First-principles data

CrRh2 [P63/mmc] by r2SCAN -> formation energy -0.02 eV/atom
Sn2Te3 [R-3m] by rVV10 -> formation energy -0.20 eV/atom
Nb2TaZr [Fm-3m] by revTPSS -> formation energy 0.07 eV/atom
InAgSc2 [Fm-3m] by SevenNet-0 (machine-learned potential) -> formation energy -0.40 eV/atom
ZnMg5Te3Se3 [R3] by PBEsol -> formation energy -0.93 eV/atom
W3S2Se4 [P3m1] by revTPSS (remark: doubtful: it includes the strain energy of another functional's geometry) -> formation energy -0.37 eV/atom
ordered In0.75Ga0.25Sb [Pmm2] by WC -> formation energy -0.08 eV/atom
Al3CuNiRu [P4mm] by optB88-vdW -> formation energy -0.55 eV/atom